{"formula": "Cu3Au-type Cu3Pd", "xc": "PBEsol", "remark": "not checked against measurements", "AFS (sum of spin-up and spin-down) [Å⁻²]": 38.0, "⟨vF⟩ [×10⁵ m/s]": 8.03, "density of states at the Fermi level [states/(eV atom)]": 0.406}
{"formula": "wurtzite AlN alloyed with Sc at 41.7% of the cation sites", "case": "(0001) growth plane, 0% biaxial strain, disorder represented by a single quasi-random Al28Sc20N48 supercell", "xc": "r²SCAN+rVV10", "remark": "this method missed its lab check", "in-plane optical dielectric constant (perpendicular to c)": 5.14, "electronic dielectric constant along [0001]": 5.41}
{"formula": "the gas-phase dissociative ionization e⁻ + GaBrI → GaBr + I⁺ + 2 e⁻", "xc": "r²SCAN-D4//ωB97X-D3(BJ)", "remark": "not checked against measurements", "thermochemical onset at 0 K [eV]": 11.56}
{"formula": "the reaction WOCl4* + SiH3* → WOCl3* + SiH3Cl* on Si-terminated tetragonal WSi2(112)", "xc": "RPBE//rev-vdW-DF2", "remark": "further bonds break past the saddle", "activation energy relative to the separately adsorbed reactants [eV]": 1.39}
{"formula": "amorphous Si2N2O (1.7 NH2/nm², 3.4 OH/nm², 3.4 NH/nm²)", "case": "B2H6 adsorbed, 1.18 nm² slab cell, gas phase at 10 Pa", "xc": "transition-state theory on optB88-vdW//r²SCAN+rVV10", "remark": "not checked against measurements; one patch of a glass that a learned potential made; the slab has a lower form", "base-10 logarithm of the equilibrium fractional coverage of the intact adsorbate at 250 °C, without reactions": -7.0}
{"formula": "monoclinic Ga2O3", "case": "Ga self-interstitial, μ_tot(q = +2) = 1 μB, μ_tot(q = +1) = 0 μB", "xc": "HSE06", "remark": "one charge is never the lowest (negative U); such energies were too low in their lab check", "vertical absorption energy for exciting an electron from the defect at charge +1 to the conduction band [eV]": 1.99}
{"formula": "the 180° domain wall on (10-10) in wurtzite Al0.750Sc0.250N", "case": "the zigzag inversion boundary IDB*, one random arrangement of 216 sites", "xc": "r²SCAN on r²SCAN+rVV10 geometries", "remark": "not checked against measurements", "wall energy [mJ/m²]": 159, "mean barrier for uniform one-step translation of the domain wall without kinks or nuclei [mJ/m²]": 386}
{"formula": "phosphosilicate glass with one P to eight Si (modelled as Si32P4O74)", "case": "reaction P=O + NH3 → P(NH2)-OH of one molecule with one P=O bond, at one 1.46 Å bond picked as typical, with the attacked P bonded to O at 1.46, O at 1.55, O at 1.57 and O at 1.57 Å, and the double bond's O to 1 P", "xc": "transition-state theory on r²SCAN+rVV10", "remark": "not checked against measurements; the glass is a bond-switching model; other bonds change too; no tunnelling or back reaction", "lg r at 400 °C (reaction frequency r per bond in s⁻¹, gas uptake equilibrated at 1 bar)": -5.6, "lg r at 900 °C (reaction frequency r per bond in s⁻¹, gas uptake equilibrated at 1 bar)": -0.9}